formula, symmetry, case, functional, remark, net magnetic moment μ [μB per atom]
tetragonal TiCo4Cu3, I4/mmm, -, r²SCAN, doubtful, 0.72
cubic MoMn2Al, Fm-3m, -1.5% biaxial strain parallel to (001), GGA-PBEsol, -, 0.25
tetragonal Ba3Mn2S6, I4/mmm, -, optPBE-vdW, -, 0.74
monoclinic ReWCr10, C2/m, -, r²SCAN, doubtful, 0.03
tetragonal FeAsSiO, P4mm, -, DFT-LDA, not the ground state, 0.00
cubic Ni2SiO4, Fd-3m, +0.8% biaxial strain parallel to (110), GGA-PBEsol, -, 0.57
cubic NiS2, Pa-3, cell parameters taken from AgS2, DFT-LDA, -, 0.00
trigonal Fe2Al3, P-3m1, cell parameters taken from Fe2Ga3, PBEsol+SOC, -, 0.72
TaPd2Ni, P4/mmm, -, r²SCAN, -, 0.20
Ni7Ag, Fm-3m, on the lattice of Pd7Ag, r2SCAN-L, -, 0.64
CoPt2Cu, C2/m, -, rVV10, -, 0.55
trigonal CaMgVI6, P312, "under biaxial strain of +2% in the (0001) plane, other dimensions fixed", r2SCANh, -, 0.33